Calculated properties

With ωB97X-D3(BJ), we obtain for the reactant complex of the gas-phase insertion Mo((CH3)3CN)2Cl2 + SiF2 → Mo((CH3)3CN)2(SiClF2)Cl (singlet) an interatomic distance R(Mo-Cl) for the bond cleaved during the reaction of 2.43 angstrom, a molybdenum-chlorine bond order from Mayer analysis for the bond that the reaction breaks of 0.69, a Mo-Si internuclear distance for the bond formed in going from reactants to products of 3.39 angstrom, a Mo–Si Mayer BO (bond made in the reaction) of 0.06, a Si-Cl internuclear distance for the bond formed in going from reactants to products of 2.47 angstrom and a Si–Cl Mayer BO (bond made in the reaction) of 0.48.
With ωB97X-D3(BJ), we obtain for gaseous MoCl(NCMe)⁻ (quintet, rearranged, anion of: (acetonitrile)chloromolybdenum) a Mo–Cl distance of 2.452 angstrom and a Mo–N distance of 2.069 angstrom.